How well do first-principles methods describe Cs3FeBr5 (I4/mcm)?

Lattice constant c. Experiment gives 15.35 Å (Cs3CoCl5 type, powder, X-ray diffraction). Calculations give 15.14 Å with r2SCAN and 15.36 Å with HSE06.

Lattice constant a. In the lab it is 9.6 Å (Cs3CoCl5 type, powder, X-ray diffraction). Calculations give 9.711 Å with r2SCAN and 9.844 Å with HSE06.